Calculated properties

We ran RPBE on S substituting for N (site 2 of 4) in α-Si3N4 (space group P31c) (1 in 16) and found that its cell spin magnetic moment is 0.997 Bohr magnetons and its largest atomic spin magnetic moment is 0.169 Bohr magnetons.